First-principles data

r2SCAN+U fit to orders gives CoMnO2 [Pna21] (transition: Curie) a Curie-Weiss temperature from energy mapping of -692 K.
r2SCAN+U fit to orders gives Mn<sub>2</sub>CrCl<sub>6</sub> [Pnnm] (transition: Curie) a Curie-Weiss temperature from energy mapping of -76 K.
r2SCAN+U fit to orders predicts that α-quartz-type iron phosphate (transition: Néel) has a Curie-Weiss temperature from energy mapping of -79 K. When FePO4 (P3121) is measured, the Curie-Weiss temperature is -60 K (trigonal).
r2SCAN+U fit to orders gives TiRuF<sub>8</sub> [P2<sub>1</sub>/c] (transition: Néel) a Curie-Weiss temperature from energy mapping of -41 K, a magnon bandwidth from energy mapping of 8 meV and a spin-wave velocity (total-energy mapping) of 3.4 km/s.
r2SCAN fit to orders gives NaCuFe<sub>2</sub>S<sub>4</sub> [Pc] (transition: Curie) a Curie-Weiss temperature from energy mapping of -2322 K and a magnon bandwidth from energy mapping of 203 meV.
r2SCAN+U fit to orders gives KMn<sub>3</sub>O<sub>4</sub> [I-4] (transition: Curie) a Curie-Weiss temperature from energy mapping of -388 K and a magnon bandwidth from energy mapping of 43 meV.
r2SCAN fit to orders predicts that Tl<sub>2</sub>MnSe<sub>4</sub> [I-42d] (transition: Néel) has a Curie-Weiss temperature from energy mapping of -162 K, a magnon bandwidth from energy mapping of 13 meV and a spin-wave velocity (total-energy mapping) of 7.7 km/s.
r2SCAN+U fit to orders predicts that Fe2OF4 [C2/m] has a Curie-Weiss temperature from energy mapping of -912 K.